Calculated properties

Compound	Symmetry	System	Functional	Remark	Work function [eV]
TiIrZnGa	F4̄3m	(110) face, slab thickness = 12.9 Å	WC	-	4.51
NbIrB₃	Cmcm	(001) face, slab thickness = 9.5 Å	mBEEF	-	5.25
Ta₄IrCo	P4/mcc	(101) face, slab thickness = 3.9 Å	hybrid DFT (HSE06)	-	4.22
NbIr	P4/mmm	(101) face, slab thickness = 9.1 Å	DFT (r2SCAN)	doubtful: the cells may differ in a second way, such as a distortion that only some of them made, so their differences needn't come from the stated change	4.59
Ni₄Al	I4/m	(001) face, slab thickness = 5.3 Å	r2SCAN+rVV10	-	4.93
PtPdNi₂	R3̄m	(112̄0) face, slab thickness = 8.0 Å	hybrid DFT (HSE06)	-	4.56
Hf5ZrRu6	Cmmm	(010) surface, 13.6 Å film	GAM	-	4.11
TiFe₂Rh	-	slab model of the (110) surface, around 8 angstroms thick, outermost iron swapped out for osmium	BLYP	-	4.14